| formula | space group | system | functional | remark | highest phonon wavenumber at q = 0 (without LO–TO splitting) [cm-1] |
|---|---|---|---|---|---|
| Ag2BaSiSe4 | I-42m, tetragonal | +1.5% equibiaxial strain in (001), other strain components zero | PET-OMAD-S (machine-learned potential) | without LO-TO splitting | 390 |